PBEsol on HSE06 geometries run on w-AlN, carbon-on-nitrogen substitution next to a carbon-on-nitrogen substitution, charge +3, spin 1/2, about Cs symmetry, nucleus: Al with 4 N at 1.87 to 1.91 Å, 3.8 Å from the atom with the most spin, mean of 2 alike finished: ²⁷Al quadrupolar coupling constant = -3.00 MHz, Voronoi spin population of the atom = 0.002 electrons
PBEsol on HSE06 geometries run on theta-Al2O3, gallium-on-aluminum substitution next to a hafnium-on-aluminum substitution, charge 0, spin 1/2, on the Al site with 4 O at a mean 1.77 Å and the Al site with 6 O at a mean 1.93 Å, about C1 symmetry, nucleus: Al with 6 O at 1.83 to 2.00 Å, 3.06 Å from the atom with the most spin (remark: this charge is never the stable one) finished: ²⁷Al quadrupolar coupling constant = -3.70 MHz, Voronoi spin population of the atom = 0.009 electrons
r²SCAN on HSE06 geometries run on 4H-SiC, aluminum-on-silicon substitution next to an aluminum-on-silicon substitution, 4H polytype, charge 0, spin 1, on the quasi-cubic site of Si and the quasi-cubic site of Si, about Cs symmetry, nucleus: Al with 4 C at 1.96 to 2.00 Å, part of the defect, 1.99 Å from the atom with the most spin, mean of 2 alike (remark: the ground state is unsure; probably depends on the cell's size) finished: ²⁷Al quadrupolar coupling constant = 3.94 MHz, Voronoi spin population of the atom = 0.025 electrons